{"compound": "clean (110) facet of Mo", "system": "reaction C4H10N* → C4H9N + H* at a full inhibitor layer of butylamine (bound by BuNH2 → C4H10N* + ½ H2; 5.9 per nm²), in-plane cell area 1.54 nm²", "method": "transition-state theory on rev-vdW-DF2//r2SCAN+rVV10", "remark": "r2SCAN+rVV10 missed its lab check on layers' densities and losses; a lower path may exist; the loss may only thin the layer", "log10(r_net / s⁻¹) per site at 150 °C, competing reactions neglected": -3.4, "log10(r_net / s⁻¹) per site at 250 °C, competing reactions neglected": 1.0, "log10(r_net / s⁻¹) per site at 350 °C, competing reactions neglected": 3.9, "log10(r_net / s⁻¹) per site at 450 °C, competing reactions neglected": 6.0}
{"compound": "hydroxylated m-ZrO2(-111) slab carrying 4.5 bridging OH per nm²", "system": "reaction [C5H7O2]* + MoO2Cl2 → Cl* + [C5H7O2]MoO2Cl* at a full inhibitor layer of acetylacetone (enol) (bound by Hacac + OH* → C5H7O2* + H2O; 3.0 per nm²), supercell area 1.33 nm², p_gas = 10 Pa", "method": "transition-state theory on HSE06-D3(BJ)//r2SCAN+rVV10", "remark": "not checked against measurements; an unconfirmed saddle; the product can fall back, so it assumes a further step that takes 1 s; with estimated vibrations", "log10(r_net / s⁻¹) per site at 250 °C, competing reactions neglected": -8.3, "log10(r_net / s⁻¹) per site at 400 °C, competing reactions neglected": -9.7, "log10(r_net / s⁻¹) per site at 550 °C, competing reactions neglected": -10.6}
{"compound": "clean (0001) facet of Ru", "system": "reaction C3H8ClSi* + H2 → SiMe3Cl + H* at a full inhibitor layer of chlorotrimethylsilane (bound by SiMe3Cl → SiC3H8Cl* + ½ H2; 1.9 per nm²), supercell area 1.57 nm², p_gas = 10 Pa", "method": "transition-state theory on rev-vdW-DF2//r2SCAN+rVV10", "remark": "r2SCAN+rVV10 missed its lab check on layers' densities and losses; a barrierless path may exist; a higher saddle may lie on the way; some of the layer's molecules broke further as it was packed; the loss may only thin the layer; the reference surface relaxed to a lower form; the surface rearranged as it relaxed", "log10(r_net / s⁻¹) per site at 150 °C, competing reactions neglected": -1.6, "log10(r_net / s⁻¹) per site at 250 °C, competing reactions neglected": -0.6, "log10(r_net / s⁻¹) per site at 350 °C, competing reactions neglected": 0.0, "log10(r_net / s⁻¹) per site at 450 °C, competing reactions neglected": 0.5}
{"compound": "clean (100) surface of TiN", "system": "reaction aniline → NHPh* + H* (by N-H scission, with the H going to the surface's N), supercell area 1.16 nm², p_gas = 10 Pa", "method": "transition-state theory on rev-vdW-DF2//r2SCAN+rVV10", "remark": "this method missed its lab check on sticking probabilities; the product can fall back, so it assumes a further step that takes 1 s; with estimated vibrations", "log10(r_net / s⁻¹) per site at 150 °C, competing reactions neglected": -8.7, "log10(r_net / s⁻¹) per site at 250 °C, competing reactions neglected": -9.6, "log10(r_net / s⁻¹) per site at 350 °C, competing reactions neglected": -10.3, "log10(r_net / s⁻¹) per site at 450 °C, competing reactions neglected": -10.7}
{"compound": "amorphous SiO2 with 4.1×10¹⁴ OH/cm²", "system": "reaction O-H* + MoCp2H2 → O-MoH(C5H5)2* + H2 (MoCp2H2 = bis(cyclopentadienyl)dihydridomolybdenum) at a full inhibitor layer of (dimethylamino)trimethylsilane (bound by SiMe3(NMe2) + H* → SiC3H9* + C2H7N; 2.8 per nm²), less one molecule per cell,, supercell area 1.45 nm², p_gas = 10 Pa", "method": "transition-state theory on rev-vdW-DF2//r2SCAN+rVV10", "remark": "not checked against measurements; a spectator ligand has slipped on or left its metal; one patch of a glass that a learned potential made; the slab has a lower form; with estimated vibrations", "log10(r_net / s⁻¹) per site at 150 °C, competing reactions neglected": -22.2, "log10(r_net / s⁻¹) per site at 250 °C, competing reactions neglected": -18.1, "log10(r_net / s⁻¹) per site at 350 °C, competing reactions neglected": -15.2}
{"compound": "wurtzite CoO(0001) with 5.7 bridging OH per nm² (a model of cobalt's native oxide)", "system": "reaction O-H* + MoOF4 → O-MoF4(OH)*, 1.40 nm² cell, gas at 10 Pa", "method": "transition-state theory on r2SCAN+rVV10", "remark": "this method missed its lab check on sticking probabilities; a higher saddle may lie on the way; includes a rearrangement of the surface; its electronic state is in doubt; other bonds change too; the product can fall back, so it assumes a further step that takes 1 s; with estimated vibrations", "log10(r_net / s⁻¹) per site at 150 °C, competing reactions neglected": -5.5, "log10(r_net / s⁻¹) per site at 250 °C, competing reactions neglected": -4.3, "log10(r_net / s⁻¹) per site at 350 °C, competing reactions neglected": -3.6, "log10(r_net / s⁻¹) per site at 450 °C, competing reactions neglected": -3.0}
{"compound": "amorphous Al2O3 with 7.2×10¹⁴ OH/cm²", "system": "reaction O-H* + AlMe3 → O-AlMe2* + CH4 (AlMe3 = trimethylaluminium) at a full inhibitor layer of acetic acid (bound by AcOH + OH* → C2H3O2* + H2O; 5.4 per nm²), supercell area 1.11 nm², p_gas = 10 Pa", "method": "transition-state theory on optB88-vdW//r2SCAN+rVV10", "remark": "not checked against measurements; from a constrained structure, not a true saddle; one patch of a glass that a learned potential made; the reference layer relaxed to a lower form; the slab has a lower form; with estimated vibrations", "log10(r_net / s⁻¹) per site at 150 °C, competing reactions neglected": -2.2, "log10(r_net / s⁻¹) per site at 250 °C, competing reactions neglected": -1.5, "log10(r_net / s⁻¹) per site at 350 °C, competing reactions neglected": -1.5}
{"compound": "amorphous HfO2 with 6.7×10¹⁴ OH/cm²", "system": "reaction O-H* + Hf(NMe2)4 → O-Hf(NMe2)3* + HNMe2 (Hf(NMe2)4 = tetrakis(dimethylamido)hafnium) at a full inhibitor layer of ethanol (bound by EtOH + OH* → C2H5O* + H2O; 5.9 per nm²), supercell area 1.19 nm², p_gas = 10 Pa", "method": "transition-state theory on ωB97M-V//r2SCAN+rVV10", "remark": "not checked against measurements; a lower path may exist; from a constrained structure, not a true saddle; one patch of a glass that a learned potential made; the final products' energy is unknown; with estimated vibrations", "log10(r_net / s⁻¹) per site at 150 °C, competing reactions neglected": -41.5, "log10(r_net / s⁻¹) per site at 250 °C, competing reactions neglected": -34.6, "log10(r_net / s⁻¹) per site at 350 °C, competing reactions neglected": -29.9}
{"compound": "β-Si3N4(0001) with 6.0 × 10¹⁴ cm⁻² OH and 6.0 × 10¹⁴ cm⁻² NH", "system": "reaction O-H* + MoCp2H2 → O-MoH(C5H5)2* + H2 (MoCp2H2 = bis(cyclopentadienyl)dihydridomolybdenum), supercell area 1.50 nm², p_gas = 10 Pa", "method": "transition-state theory on optB88-vdW//r2SCAN+rVV10", "remark": "r2SCAN+rVV10 missed its lab check on sticking probabilities; the slab has a lower form; with estimated vibrations", "log10(r_net / s⁻¹) per site at 150 °C, competing reactions neglected": -7.0, "log10(r_net / s⁻¹) per site at 250 °C, competing reactions neglected": -5.7, "log10(r_net / s⁻¹) per site at 350 °C, competing reactions neglected": -4.8, "log10(r_net / s⁻¹) per site at 450 °C, competing reactions neglected": -4.1}
{"compound": "amorphous MoO3 slab with a surface OH density of 4.1 per nm², modeling the native oxide on molybdenum", "system": "reaction O-H* + MoO2Cl2 → O-MoO2Cl* + HCl at a full inhibitor layer of 3-hexyne (bound by hexyne + H* → C6H11*; 2.7 per nm²), less one molecule per cell,, supercell area 1.46 nm², p_gas = 10 Pa", "method": "transition-state theory on r2SCAN+rVV10", "remark": "not checked against measurements; from a constrained structure, not a true saddle; one patch of a glass that a learned potential made; the products lie above the transition state; with estimated vibrations", "log10(r_net / s⁻¹) per site at 250 °C, competing reactions neglected": -1.2, "log10(r_net / s⁻¹) per site at 400 °C, competing reactions neglected": -1.0, "log10(r_net / s⁻¹) per site at 550 °C, competing reactions neglected": -1.0}
{"compound": "clean (111) facet of Cu", "system": "reaction [C5H7O2]* + Ru(dmbd)(CO)3 → [C5H7O2]Ru(dmbd)(CO)2* + CO (Ru(dmbd)(CO)3 = tricarbonyl(2,3-dimethylbutadiene)ruthenium) at a full inhibitor layer of acetylacetone (enol) (bound by Hacac → C5H7O2* + ½ H2; 2.7 per nm²), supercell area 1.48 nm², p_gas = 10 Pa", "method": "transition-state theory on rev-vdW-DF2//r2SCAN+rVV10", "remark": "not checked against measurements; with estimated vibrations", "log10(r_net / s⁻¹) per site at 150 °C, competing reactions neglected": -23.3, "log10(r_net / s⁻¹) per site at 250 °C, competing reactions neglected": -19.5, "log10(r_net / s⁻¹) per site at 350 °C, competing reactions neglected": -16.9}
{"compound": "Si(100) (2×1) reconstructed surface with every dimer atom capped by one Cl", "system": "reaction HfCl4 → HfCl3* + Cl* (opening one of the surface's Si-Si bonds), supercell area 1.18 nm², p_gas = 10 Pa", "method": "transition-state theory on rev-vdW-DF2//r2SCAN+rVV10", "remark": "this method missed its lab check on sticking probabilities; a higher saddle may lie on the way; a lower path may exist; the product can fall back, so it assumes a further step that takes 1 s; the saddle covers only part of the step; with estimated vibrations", "log10(r_net / s⁻¹) per site at 150 °C, competing reactions neglected": -34.9, "log10(r_net / s⁻¹) per site at 250 °C, competing reactions neglected": -30.6, "log10(r_net / s⁻¹) per site at 350 °C, competing reactions neglected": -27.6, "log10(r_net / s⁻¹) per site at 450 °C, competing reactions neglected": -25.5}
{"compound": "clean p(2×2)-reconstructed Si0.5Ge0.5(100) surface with asymmetric dimers", "system": "reaction GeH4 → GeH3* + H*, supercell area 1.22 nm², p_gas = 10 Pa", "method": "transition-state theory on HSE06-D3(BJ)//r2SCAN+rVV10", "remark": "r2SCAN+rVV10 missed its lab check on sticking probabilities; a by-product's leaving isn't counted; a lower path may exist; one random arrangement of the alloy; the product can fall back, so it assumes a further step that takes 1 s", "log10(r_net / s⁻¹) per site at 150 °C, competing reactions neglected": 2.3, "log10(r_net / s⁻¹) per site at 250 °C, competing reactions neglected": 2.1, "log10(r_net / s⁻¹) per site at 350 °C, competing reactions neglected": 2.1, "log10(r_net / s⁻¹) per site at 450 °C, competing reactions neglected": 1.5}
{"compound": "amorphous TiO2 (4.1 OH per nm²) that has undergone O-H* + MoOF4 → O-MoOF3* + HF", "system": "reaction MoOF3* + H2 → MoHF3(OH)*, supercell area 1.46 nm², p_gas = 10 Pa", "method": "transition-state theory on HSE06-D3(BJ)//r2SCAN+rVV10", "remark": "not checked against measurements; one patch of a glass that a learned potential made; the product can fall back, so it assumes a further step that takes 1 s; the reference surface relaxed to a lower form; with estimated vibrations", "log10(r_net / s⁻¹) per site at 150 °C, competing reactions neglected": -22.4, "log10(r_net / s⁻¹) per site at 250 °C, competing reactions neglected": -20.4, "log10(r_net / s⁻¹) per site at 350 °C, competing reactions neglected": -19.0, "log10(r_net / s⁻¹) per site at 450 °C, competing reactions neglected": -18.0}